{"compound": "rutile TiO2", "system": "(110) film at -3% biaxial strain, space group C2/m, the ideal rutile cell's axes a ≤ b, single domain at 0 K and fixed strain", "method": "LDA", "remark": "the same calculation in r2SCAN+rVV10 missed its lab check; functionals give different space groups; undoped rutile TiO2 comes out much too soft", "minimum principal static relative permittivity": 43.2, "principal static dielectric constant ε_2 (ε_1 ≤ ε_2 ≤ ε_3)": 78.3, "maximum static dielectric eigenvalue ε_max": 104}
{"compound": "layer of adsorbed (CH₃)₃CN on silicon-terminated NbSi₂ (10-12)", "system": "surface cell area 1.53 nm²", "method": "rev-vdW-DF2", "remark": "not checked against measurements", "average formation energy ΔE_form per adsorbed species at 0.7 adsorbates/nm², with gaseous CH₄, NH₃ and H₂ as references [eV]": 1.51, "average formation energy ΔE_form per adsorbed species at 1.3 adsorbates/nm², with gaseous CH₄, NH₃ and H₂ as references [eV]": 1.53, "average formation energy ΔE_form per adsorbed species at 2.0 adsorbates/nm², with gaseous CH₄, NH₃ and H₂ as references [eV]": 1.57, "average formation energy ΔE_form per adsorbed species at 2.6 adsorbates/nm², with gaseous CH₄, NH₃ and H₂ as references [eV]": 1.68, "average formation energy ΔE_form per adsorbed species at 3.3 adsorbates/nm², with gaseous CH₄, NH₃ and H₂ as references [eV]": 1.90, "average formation energy ΔE_form per adsorbed species at 3.9 adsorbates/nm², with gaseous CH₄, NH₃ and H₂ as references [eV]": 2.16}
{"compound": "(001)-oriented TiO₂/GeO₂ superlattice in the rutile structure", "system": "3/3 cation-layer stacking, stress-free", "method": "LDA", "remark": "not checked against measurements", "total energy referenced to 0.5 rutile-phase TiO₂ plus 0.5 rutile-phase GeO₂ [meV per formula unit]": 98.7}
{"compound": "amorphous In-Ga oxide (In:Ga = 1:2)", "system": "O atom (bonded to 2 In and 2 Ga; 3.18 Å from the defect) at an O vacancy holding one H (charge +1; as H on metal; the missing O was bonded to 1 In and 3 Ga; nearest metals Ga at 2.1 Å, Ga at 2.1 Å, In at 2.2 Å, Ga at 2.4 Å and Ga at 3.2 Å)", "method": "r2SCAN", "remark": "such values missed their lab check; a learned potential made the glass", "¹⁷O QCC (C_Q) [MHz]": 2.72, "quadrupole asymmetry parameter η": 0.66}
{"compound": "hydroxylated α-cristobalite SiO₂(101) with 4.9 single silanols per nm²", "system": "reaction Y-O-H* + Hf(NMe2)4 → Y-O-Hf(NMe2)3* + HNMe2 (next cycle's ligand exchange; following O-H* + YCp3 → O-Y(C5H5)2* + CpH and then O-Y(C5H5)2* + H2O → O-Y(C5H5)(OH)* + CpH and then O-Y(C5H5)(OH)* + H2O → O-Y(OH)2* + CpH; the grafted Y is bonded to three O and one OH of the surface), 1.63 nm² surface cell", "method": "r²SCAN+rVV10", "remark": "not checked against measurements; a surface group had already gained or lost an atom, unlike in the equation; includes a rearrangement after desorption; other bonds change too; the reference surface relaxed to a lower form; the starting fragment isn't quite the equation's", "desorption energy of the gaseous product [eV]": -0.52}
{"compound": "PF₂_ad → PF_ad + F_ad on δ-Ni₂Si (100) (Ni-terminated, axes b < a < c)", "method": "optB88-vdW//rev-vdW-DF2", "remark": "the same calculation in rev-vdW-DF2 missed its lab check", "intrinsic activation energy of the surface step, from the adsorbed reactant [eV]": 0.93}
{"compound": "gaseous Fe(O2CH)", "system": "name: (formato)iron", "method": "r²SCAN-D4//ωB97X-D3(BJ)", "remark": "not checked against measurements; a ground state's spin is unsure", "vertical ionization potential [eV]": 7.70, "adiabatic IE [eV]": 7.45, "vertical electron affinity [eV]": 1.01, "adiabatic electron affinity E_ea [eV]": 1.06}
{"compound": "hafnium zirconate", "space_group": "Pc, no. 7", "system": "pair made of a vacancy on the oxygen sublattice and oxygen-site nitrogen, chemically ordered alloy, most stable configuration at every charge state", "method": "r2SCAN", "remark": "its two charges lie on unlike sites or axes; not checked against measurements", "(+1/0) thermodynamic transition level above the valence band edge [eV]": 3.21, "pressure coefficient of ε(+1/0) − E_V [meV/GPa]": -8, "pressure coefficient of E_C − ε(+1/0) [meV/GPa]": 21}
{"compound": "non-crystalline Al₂O₃ with 7.2 surface OH groups per square nanometer", "system": "Mo(C6H6)2 adsorbed on a full inhibitor layer of aniline (bound by aniline + OH* → C6H6N* + H2O; 4.5 per nm²), 10 Pa gas pressure, 1.11 nm² cell", "method": "transition-state theory on optB88-vdW//r²SCAN+rVV10", "remark": "not checked against measurements; a structure isn't fully relaxed; one patch of a glass that a learned potential made; the slab has a lower form; with estimated vibrations", "log₁₀ of the equilibrium fractional surface coverage of the undissociated molecule at 250 °C, reactions excluded": -6.4}
{"compound": "bare Mo(110)", "system": "reaction MoO2Cl2 → MoO2Cl* + Cl* at a full inhibitor layer of benzotriazole (bound by benzotriazole → C6H5N3*; 2.0 per nm²), less one molecule per cell,, 1.54 nm² cell, gas at 10 Pa", "method": "transition-state theory on r²SCAN+rVV10", "remark": "not checked against measurements; an upper limit; with estimated vibrations", "log10 of the site-normalized net reaction rate in s⁻¹ at 250 °C, with competing channels neglected": 4.2, "log10 of the site-normalized net reaction rate in s⁻¹ at 400 °C, with competing channels neglected": 4.2, "log10 of the site-normalized net reaction rate in s⁻¹ at 550 °C, with competing channels neglected": 4.1}
{"compound": "O vacancy with added H near the interface of amorphous HfO2 on monolayer WSe2", "system": "2.0 Å deep in a-HfO₂, measured from interface 1", "method": "TASK", "remark": "one site in one model; the passivant doesn't stay bonded at the defect; a nearby site is lower; a lower state of another sort isn't counted; includes a wider rearrangement of the stack; an unsure charge correction; the same calculation in HSE06 missed its lab check", "(+3/+1) charge transition level above the VBM of monolayer WSe₂ [eV]": 0.64}
{"compound": "AlCl3 adsorbed on bare tetragonal SrTiO3(001), TiO2-ended", "system": "coverage 0.83 per nm², intact", "method": "HSE06-D3//r²SCAN+rVV10", "remark": "not checked against measurements; partly dissociated, with a bond stretched by over 18%; the real surface's reconstruction is left out; counts from the monomer, though the vapour can be largely dimers", "adsorption energy, negative when adsorption is favourable [eV]": -4.42}
{"compound": "gaseous ZnF2", "system": "name: zinc difluoride", "method": "PBE0-D3(BJ)//ωB97X-D3(BJ)", "vertical ionization potential [eV]": 13.22}
{"compound": "trivalent germanium center (three Ge-Ge back bonds) plus added fluorine near the (001) Ge/SiO₂ boundary", "system": "0.7 Å deep in Ge, measured from interface 1", "method": "r2SCAN", "remark": "one site in one model; the site was built around H, so may be tight; a lower structure may be missing; not checked against measurements", "passivation energy relative to F₂ molecules (negative if exothermic) with the Fermi level at Ge midgap [eV]": -3.46, "passivation energy with HF, releasing 1/2 H₂ (negative if exothermic, Fermi level at Ge midgap) [eV]": -0.64}
{"compound": "initially bare Al(110), after adsorbing 13.3 O per nm²", "system": "removal of one surface atom as AlO(g), 0.90 nm² cell", "method": "RPBE//r²SCAN+rVV10", "remark": "not checked against measurements; a rebuilt layer, which a real surface needn't reach; an upper bound", "ΔE_removal at the most favorable site found, with any ligands drawn from the surface [eV]": 6.17}
{"compound": "bare, unpassivated (110) RuAl", "system": "surface Ru atom (bonded to 8 Al and 6 Ru; 2.1 Å below the surface's top heavy atom; one of 8 alike)", "method": "PBEsol ΔSCF on r²SCAN+rVV10 geometries", "remark": "its lab check passed, but had no case like this", "ruthenium 3d5/2 core-electron binding energy shift (ΔCEBE) from the same level in the substrate [eV]": 0.14}